Simulation summary

bare (110) surface of RuAl, ordered monolayer of the alcohol C10H5F17O (R-OH → RO* + ½ H2, R = 1H,1H,2H,2H-perfluorodecyl), 3.19 molecules/nm², 2 per cell by rev-vdW-DF2 (remark: this kind of calculation missed its lab check; r2SCAN+rVV10's magnetism here may be an artefact) => z_max(molecules) − z_max(uncoated surface), excluding H atoms 12.7 angstrom
bare (101̄0) surface of AlN, ordered monolayer of the phosphonic acid C11H25O3P (R-PO(OH)2 → RPO3H* + H*, R = undecyl, H* on a surface anion), 3.24 molecules/nm², 1 per cell by rev-vdW-DF2 (remark: this kind of calculation missed its lab check; protons moved, so the layer isn't quite the equation's product) => z_max(molecules) − z_max(uncoated surface), excluding H atoms 11.2 angstrom
(111) face of bare rhodium, ordered monolayer of the thiol C11H24S (R-SH → RS* + ½ H2, R = undecyl), 4.6 molecules/nm², 2 per cell by rev-vdW-DF2 (remark: this kind of calculation missed its lab check) => z_max(molecules) − z_max(uncoated surface), excluding H atoms 13.1 angstrom